Computed values

r²SCAN predicts that ordered Be-for-Si substitution (1 per 16 Si sites) in Si (Fd-3m) (neutral Si15Be cell of symmetry F-43m, in shear on (111) along [11-2], other stresses relaxed) has a volumetric strain at a shear strain of 21% of -1.4 %, a volumetric strain at a shear strain of 24.5% of -1.9 %, a volumetric strain at a shear strain of 28% of -2.6 %, a volumetric strain at a shear strain of 31.5% of -3.4 %, a volumetric strain at a shear strain of 35% of -4.3 % and a volumetric strain at a shear strain of 38.5% of -5.3 %.

DD-PBE0 on HSE06 geometries gives Pt_Ga in monoclinic indium gallium zinc oxide (InGaZnO4) (P2/m) (Ga and Zn ordered in rows, charge +2, spin 1/2, about C1 symmetry, nucleus: Zn with 4 O at 1.94 to 2.10 Å, 3.51 Å from the atom with the most spin) (remark: the isotropic part lacks core polarization) an a_iso(⁶⁷Zn) of -2.38 MHz and a b(⁶⁷Zn) (hyperfine convention A∥ = a + 2b) of 1.62 MHz.

transition-state theory on optB88-vdW//r2SCAN+rVV10 gives the reaction O-[C6H15Si]* + MoCl5 → O-MoCl4* + [C6H15Si]Cl at a full inhibitor layer of butyl(dimethylamino)dimethylsilane (bound by SiMe2(nBu)(NMe2) + H* → SiC6H15* + C2H7N; 2.1 per nm²) on amorphous SiO2 with 4.1 OH per 100 Å² of surface (1.45 nm² cell, gas at 10 Pa) (remark: not checked against measurements; an unconfirmed saddle; one patch of a glass that a learned potential made; the slab has a lower form; with estimated vibrations) a log10 of the first-order rate constant for reaction of the adsorbed species, in s⁻¹, at 400 °C of -5.2.

transition-state theory with Eckart tunneling on ωB97M-V//ωB97X-D3(BJ) (ωB97X-V for some structures) gives the gas-phase reaction MoOCl4 + B(OH)(OSiH3)2 → Mo(OB(OSiH3)2)(OH)Cl4 (second reactant: a molecular model of boron's hydroxyl; surface modeled: silica) (remark: not checked against measurements) a log₁₀ of the rate coefficient in cm³ molecule⁻¹ s⁻¹ at 100 °C in the high-pressure limit of -33.0, a log₁₀ of the rate coefficient in cm³ molecule⁻¹ s⁻¹ at 200 °C in the high-pressure limit of -29.5, a log₁₀ of the rate coefficient in cm³ molecule⁻¹ s⁻¹ at 300 °C in the high-pressure limit of -27.1 and a log₁₀ of the rate coefficient in cm³ molecule⁻¹ s⁻¹ at 400 °C in the high-pressure limit of -25.4.